Computed values

orthorhombic Sn1 Ta5 (Cmmm) was studied in PBEsol (remark: without LO-TO splitting), where its top optical phonon equals 212 cm-1.
hexagonal Al1 Cu1 Ni1 Zr1 (P-6m2) was studied in PET-OMat-S (machine-learned potential), where its bulk modulus equals 128 GPa.
Within v2-sregTM, orthorhombic Be1 Hf1 (Cmcm) is found to have a calculated band gap of 0.00 eV.
TlSbTeO6 (P312) (+1% biaxial strain in the (0001) plane) was studied in HSEsol, where its calculated band gap equals 2.67 eV.
Within rev-vdW-DF2, trigonal Ga1 P1 S1 Si1 (P3m1) is found to have a hole mass (harmonic mean over directions) of 0.352 m_e, a shear modulus (Hill average) of 24.17 GPa, a Young's modulus (Hill average) of 59.56 GPa, an elastic constant C11 of 137.9 GPa and an elastic constant C12 of 29.25 GPa.
Within AM05, SrCaAu2Ga2 (P-3m1) (+1.5% uniaxial strain along [1-100]) is found to have a density of states within about 0.2 eV of the Fermi level of 0.549 states/eV per atom.
tetragonal Ag1 Pd5 V2 (I4/mmm) was studied in WC (remark: not the ground state), where its net moment equals 0.43 μB/atom.
Within r²SCAN, rock-salt ZrN (Fm-3m) (-1.5% uniaxial strain along [111]) is found to have a resistivity from phonons at 300 K (in the basal plane) of 14.18 μΩ cm, a resistivity from phonons at 300 K (along c) of 14.14 μΩ cm, an electron-phonon coupling constant λ of 0.824 and an electrons' mean free path at 300 K of 4.927 nm. In experiments on unstrained ZrN (Fm-3m), the electron–phonon coupling constant is 0.67. In experiments on unstrained ZrN (fcc, Fm-3m), the resistivity is 21 μΩ cm. In experiments on unstrained ZrN (rock-salt, Fm-3m), the resistivity is 13.6 μΩ cm (bulk, approximate).